First-principles data

ωB97X-D3(BJ) run on the gas-phase protolysis Pt(CH2CHCH2)2 + CH3CH2OH → Pt(CH2CHCH2)(CH3CH2O) + CH3CHCH2 finished: Pt–C bond distance (reacting bond, first reactant) = 2.11 Å, first-reactant Mayer bond order for the Pt–C bond that undergoes reaction = 1.77, Hirshfeld charge of Pt in the first reactant = 0.27 e, second reactant's reacting H–O bond length = 0.96 Å, Mayer bond order of the second reactant's reacting hydrogen–oxygen bond = 0.98
ωB97X-D3(BJ) run on gas-phase protolysis Pt(CH2CHCH2)2 + CH3C(O)OH → Pt(CH2CHCH2)(CH3C(O)O) + CH3CHCH2 finished: Pt–C bond distance (reacting bond, first reactant) = 2.11 Å, first-reactant Mayer bond order for the Pt–C bond that undergoes reaction = 1.77, Hirshfeld charge of Pt in the first reactant = 0.27 e, second reactant's reacting H–O bond length = 0.97 Å, Mayer bond order of the second reactant's reacting hydrogen–oxygen bond = 0.95